DFT results

Q: What does PET-MAD-S 1.6 (machine-learned potential) give for W4MoAl (space group P4/mmm) (remark: without LO-TO splitting)?
A: The highest phonon wavenumber at q = 0 (without LO–TO splitting) is 317 cm^-1.

Task: estimate the GFN1-xTB (tight binding) result for In3BP4 (space group P-4m2, #115).
Answer: compression modulus 81 GPa

Task: estimate the r2SCAN result for hexagonal FeInO3 (3 GPa) (remark: not the ground state).
Answer: (V − V_0)/V_0 -1.548 %

Q: What does PET-OMat-S (machine-learned potential) give for PdFe5Pt2 (space group I4/mmm, #139)?
A: The speed of sound (shear waves, polycrystal) is 2.369 km/s and the Debye characteristic temperature from elastic data is 331.4 K.